DFT results

| formula | symmetry | method | volume-normalised absorption cross-section of a small spherical particle in water over 400–700 nm [μm²/μm³] | volume-normalised absorption cross-section of a small spherical particle in water over 700–1350 nm [μm²/μm³] |
|---|---|---|---|---|
| CCr₂ | P3̄m1 | DFT (r2SCAN) | 11 | 3.8 |